DFT results

| crystal | space group | system | theory | remark | result |
|---|---|---|---|---|---|
| bare TiN(100) | - | tricarbonyl(cycloheptatriene)molybdenum adsorbed on a full inhibitor layer of butanal (bound by butanal → C4H7O* + ½ H2; 5.6 per nm²), 1.78 nm² cell | optB88-vdW//r2SCAN+rVV10 | not checked against measurements; its electronic state is in doubt | E_ads of the molecule (negative = bound) -0.85 eV |
| polar orthorhombic ZrO2 (space group Pca2_1) with compensating V_O on 1.56% of O sites and La on 6.25% of cation sites, the dopants filling adjacent cation planes normal to the b axis in turn | - | stress-free, Zr30La2O63 cell | DFT (r2SCAN) | not checked against measurements | theoretical E_g (counting any defect levels) 3.9 eV |
| thermal rhodium ALD on Rh(111) with CpRh(ethylene)2 pulsed first and N2O second | - | doses: 10 Pa for 2 s then 100 Pa for 10 s, with 5 s purges | a mean-field microkinetic model on rev-vdW-DF2 (worse than guessing on published processes) | this model missed its lab check; the model has no sink for the precursor's carbon, so any that stays limits growth; self-limited growth, with solid C favoured; not yet steady | net number of Rh atoms deposited per unit area per cycle at 200 °C 0.33 atoms/nm² |
| an isolated pair of neutral Tc and Pt atoms | - | lowest electronic state found, relative to the separate atoms | scalar-relativistic LDA | not checked against measurements; lacks spin-orbit coupling, which matters here | interatomic potential at 1.8 Å -1.154 eV; interatomic potential at 2 Å -4.706 eV; interatomic potential at 2.2 Å -5.607 eV |
| beta-Si3N4 | - | Tc_Si, charge -1, atom: N with 2 Si at 1.68 to 1.69 Å and 1 Tc at 1.88 Å, 1.9 Å from the defect | HSE06 ΔSCF on r2SCAN geometries | such values missed their lab check | nitrogen 1s core-electron binding energy minus its value at the same site in the defect-free lattice -1.09 eV; N 1s core-level shift with respect to the site-averaged pristine bulk value -1.39 eV |
| amorphous InGaZnO4 bearing 6.9 OH groups per square nanometer | - | Si atom (in C6H18N3Si; bonded to 3 N, and to O of the surface) of reacted SiH(NMe2)3 (split into C6H18N3Si (on O) and H (on Ga)), coverage 0.86 per nm² | HSE06 ΔSCF on r2SCAN+rVV10 geometries | not checked against measurements; one small patch, and a learned potential made the glass; the surface is metastable, as it has a lower form; other products may be lower | core-level Si 2p3/2 binding-energy shift (relative to Si bonded to H and 3 N in gaseous SiH(NMe2)3) 0.28 eV |
| Ir | Fm-3m | freestanding (100) thin film (t = 0.39 nm), 2 atomic layers | DFT (r2SCAN) | the relaxation wasn't fully converged; magnetic here, unlike the bulk, perhaps spuriously; functionals differ widely on its moments | highest atom-resolved magnetic moment 0.45 Bohr magnetons; net total of the atom-resolved magnetic moments (2-atom cell) 0.90 Bohr magnetons |
| Ni2Ga3 | P-3m1 | r2SCAN structure | HSE06 + Boltzmann transport with a constant relaxation time | the same calculation in r2SCAN missed its lab check on Hall coefficients for a constant mean free path | ordinary Hall coefficient for B ∥ a and ω_cτ ≪ 1 at 295 K (R_H < 0 for electrons) 2.16 ×10⁻¹⁰ m³/C; low-field ordinary R_H (295 K, H ∥ c) 3.35 ×10⁻¹⁰ m³/C; ordinary Hall effect (OHE) coefficient averaged over orientations at 295 K (weak field, negative for electrons) 2.55 ×10⁻¹⁰ m³/C |
| gas-phase reaction Si(NEt2)4 → Si(NEt2)3 + NEt2 | - | - | a collision-limit estimate on ωB97M-V//PBE0-D3(BJ) | not checked against measurements | common logarithm of an upper bound on the high-pressure-limit rate constant in s⁻¹ at 200 °C -24.0; common logarithm of an upper bound on the high-pressure-limit rate constant in s⁻¹ at 300 °C -16.1; common logarithm of an upper bound on the high-pressure-limit rate constant in s⁻¹ at 400 °C -10.5 |
| amorphous TiO2 surface bearing 4.1 OH groups per nm² | - | reaction O-H* + Ru(EtCp)2 → O-Ru(EtCp)* + EtCpH (Ru(EtCp)2 = bis(ethylcyclopentadienyl)ruthenium) at a full inhibitor layer of bis(dimethylamino)dimethylsilane (bound by SiMe2(NMe2)2 + H* → SiC4H12N* + C2H7N; 2.0 per nm²), 1.46 nm² cell, gas at 10 Pa | transition-state theory on rev-vdW-DF2//r2SCAN+rVV10 | not checked against measurements; no saddle was found; one patch of a glass that a learned potential made; the products lie above the transition state; with estimated vibrations | log10 of the site-normalised net rate (s⁻¹) at 150 °C, parallel reactions not considered -19.2; log10 of the site-normalised net rate (s⁻¹) at 250 °C, parallel reactions not considered -14.9; log10 of the site-normalised net rate (s⁻¹) at 350 °C, parallel reactions not considered -12.2 |
| interstitial H near the interface of monoclinic ZrO2(001) on amorphous SiO2 | - | 0.9 Å into the amorphous SiO2 from interface 1, bonded to 1 O at charge +1, bonded to 1 Si at charge -1 | TASK | one site in one model; a metastable level in HSE06; the H stays a proton, with its electrons on the stack's own atoms; its depth differs with its charge; the same calculation in HSE06 missed its lab check | E(+1/0) − E_v, m-ZrO2 4.77 eV |
| gas-phase reaction Hf(OMe)4 → HfH(OMe)3 + HCHO | - | - | PBE0-D3(BJ) | not checked against measurements; the saddle lies below the separated products | one-step enthalpic barrier at 298 K 237.1 kJ/mol; ΔS‡ (298 K, 1 bar), one step 10 J/(mol K) |
| an interstitial N2 molecule in amorphous In-Ga oxide (In:Ga = 1:2) | - | at a site beside a void where it rests at charge 0 as an N2 molecule, with N bonded to no metal, and N bonded to no metal, Fermi level at the conduction band minimum, against N2 gas | hybrid DFT (HSE06) | a learned potential made the glass; not checked against measurements; without dispersion; one site in one model | E^f (q = 0) 1.60 eV |
| an O vacancy near the interface of HfO2/SiO2 on Si(001) | - | 2.6 Å into the amorphous SiO2 from interface 4, the lower (001) face of Si against SiO2, at a site bonded to 2 Si | hybrid DFT (HSE06) | one site in one model; one charge is only metastable; includes a wider rearrangement of the stack; not converged with the cell's size; this method missed its lab check | ε(+2/0) − E_VBM, Si -0.81 eV; energy from the +2/0 defect level up to the conduction band minimum of silicon 1.93 eV; thermodynamic transition level ε(+2/0) relative to the valence band maximum of amorphous HfO2 2.41 eV; conduction band minimum of amorphous HfO2 minus the (+2/0) charge transition level 3.14 eV; thermodynamic transition level ε(+2/0) relative to the valence band maximum of amorphous SiO2 3.01 eV; conduction band minimum of amorphous SiO2 minus the (+2/0) charge transition level 4.47 eV |
| Si-N bond breaking by OH⁻(aq) in SiCN modeled as a Si(NH2)3-N(CH3)2 cluster | - | 3 further explicit waters, etchant at 1 mol/L, associative path | ωB97M-V/SMD//B3LYP-D4 | this method missed its lab check; ωB97M-V's Si-N barriers are far below those from measured etch rates | overall free-energy barrier ΔG‡ (25 °C, largest climb from the reactants or any earlier minimum) 67.1 kJ/mol; log10 of the per-bond transition state theory rate in s⁻¹ at 25 °C in 1 M etchant 1.0; log10 of the bimolecular Eyring rate constant per bond (L mol⁻¹ s⁻¹, 25 °C, dilute limit) 1.0 |
| In-Ga-Zn oxide (amorphous, 1:2:1 metal atomic ratio) | - | Ga atom (bonded to 4 O; 2.69 Å from the defect) at interstitial H (charge +1; as a hydroxyl; nearest metals Ga at 2.4 Å, Ga at 2.4 Å, Zn at 2.4 Å, Ga at 2.7 Å and Zn at 2.9 Å) | DFT (r2SCAN) | not checked against measurements; a learned potential made the glass; without the cell's charged background, about 0.2 eV higher per unit of positive charge; with the core hole its sign may differ | initial-state contribution to the Ga 1s binding energy shift from the average over Ga atoms in the defect-free film -0.12 eV; initial-state ΔBE(Ga 1s) vs. the same atom without the defect 0.04 eV |